{"formula": "Cs4BaV6O18", "sg": "R3c", "xc": "HSE06 hybrid DFT", "theoretical band gap [eV]": 4.65}
{"formula": "CsCaTmCl6", "sg": "P312", "xc": "HSE06 hybrid DFT", "remark": "4f levels left out", "theoretical band gap [eV]": 7.17}
{"formula": "Hg₂GeI₆", "sg": "#12", "xc": "r2SCAN+rVV10", "theoretical band gap [eV]": 1.84}
{"formula": "Rb(NH₃)₂F", "sg": "#15", "xc": "HSE06 hybrid DFT", "theoretical band gap [eV]": 6.13}
{"formula": "KBr₂Cl₄", "sg": "#122", "xc": "HSE06 hybrid DFT", "theoretical band gap [eV]": 0.00}
{"formula": "RbTcO3", "sg": "P-1", "xc": "HSE06 hybrid DFT", "theoretical band gap [eV]": 2.56}
{"formula": "lanthanum tantalum iridium silicide La₂TaIr₄Si₃", "sg": "#115", "xc": "r2SCAN meta-GGA", "theoretical band gap [eV]": 0.00}
{"formula": "RbNbO₃ (rubidium niobate)", "sg": "#99", "xc": "HSE06 hybrid DFT", "theoretical band gap [eV]": 3.06}
{"formula": "chromium zirconium telluride CrZr₃Te₈", "sg": "#166", "xc": "r2SCAN+rVV10", "theoretical band gap [eV]": 0.00}
{"formula": "La-Ru-Rh-Pt compound La₆RuRh₂Pt", "sg": "#146", "xc": "r2SCAN meta-GGA", "theoretical band gap [eV]": 0.00}
{"formula": "AgGa(SeO₄)₂", "sg": "#12", "xc": "HSE06 hybrid DFT", "theoretical band gap [eV]": 3.22}
{"formula": "sodium lithium molybdenum oxide NaLiMoO₄", "sg": "#63", "xc": "HSE06 hybrid DFT", "theoretical band gap [eV]": 5.78}
{"formula": "Ca-Pt-Ga compound CaPt₆Ga₁₂", "sg": "#166", "xc": "r2SCAN meta-GGA", "theoretical band gap [eV]": 0.00}
{"formula": "Be2ZnH6", "sg": "Ibam", "xc": "HSE06 hybrid DFT", "theoretical band gap [eV]": 6.00}
{"formula": "BiMgMn2O6", "sg": "R3", "xc": "HSE06 hybrid DFT", "theoretical band gap [eV]": 0.00}
{"formula": "KNa₂AsS₄", "sg": "#121", "xc": "r2SCAN+rVV10", "theoretical band gap [eV]": 2.29}